| Compound | System | Theory | Result |
|---|---|---|---|
| first transition state in the aqueous cleavage of the Ge-O bond of Ge(GeH3)(OH)2-OGeH3 (a cluster model of germanium's native oxide) by F⁻ | 3 further explicit waters, etchant at 1 mol/L, associative path; at this point: Ge-F forms | ωB97M-V/SMD//B3LYP-D4 | Ge-O Wiberg bond order (bond to the leaving group) 0.69; IAO net charge q(Ge) of the central atom 1.33 e; IAO atomic charge on the departing O atom -0.93 e; Wiberg index for the partially formed Ge-F bond 0.13 |
| fourth intermediate in the aqueous cleavage of the Ge-O bond of Ge(OH)3-OGe(OH)3 (a cluster model of GeO2) by oxalic acid | 3 further explicit waters, etchant at 1 mol/L, associative path; at this point: adduct | ωB97M-V/SMD//B3LYP-D4 | Ge-O Wiberg bond order (bond to the leaving group) 0.44; IAO net charge q(Ge) of the central atom 1.71 e; IAO atomic charge on the departing O atom -0.79 e |
| the third intermediate in the aqueous cleavage of the Ge-O bond of Ge(OH)-OGeOH (a cluster model of GeO) by acid hydrolysis with H3O⁺ | 3 further explicit waters, etchant at 1 mol/L, associative path; at this point: adduct | ωB97M-V/SMD//B3LYP-D4 | Ge-O Wiberg bond order (bond to the leaving group) 0.39; IAO net charge q(Ge) of the central atom 0.90 e; IAO atomic charge on the departing O atom -0.76 e |
| first transition state for cleavage of the Ge–O bond in the GeO2 cluster model Ge(OH)3-OGe(OH)3 by HF2⁻ in aqueous solution | 4 further explicit waters, etchant at 1 mol/L, associative path; at this point: Ge-F forms | ωB97M-V/SMD//B3LYP-D4 | Ge-O Wiberg bond order (bond to the leaving group) 0.71; IAO net charge q(Ge) of the central atom 1.76 e; IAO atomic charge on the departing O atom -0.93 e; Wiberg index for the partially formed Ge-F bond 0.13 |
| second transition state in the aqueous cleavage of the Ge-O bond of Ge(GeH3)(OH)2-OGeH3 (a cluster model of germanium's native oxide) by OH⁻ | 3 further explicit waters, etchant at 1 mol/L, associative path; at this point: Ge-O breaks | ωB97M-V/SMD//B3LYP-D4 | Ge-O Wiberg bond order (bond to the leaving group) 0.20; IAO net charge q(Ge) of the central atom 1.33 e; IAO atomic charge on the departing O atom -0.96 e |
| first intermediate in the aqueous cleavage of the Ge-O bond of GeF3-OSi(OH)3 (a cluster model of a silicate of Ge) by HF2⁻ | 3 further explicit waters, etchant at 1 mol/L, associative path; at this point: adduct | ωB97M-V/SMD//B3LYP-D4 | Ge-O Wiberg bond order (bond to the leaving group) 0.73; IAO net charge q(Ge) of the central atom 1.92 e; IAO atomic charge on the departing O atom -0.99 e |